HfZrO4 in Cmmm, No. 65, lithium incorporated on the hafnium sublattice
functional: r2SCAN
remark: this charge state isn't settled
local magnetic moment on the Li atom in charge state 0, within its PAW sphere: 0.00 μ_B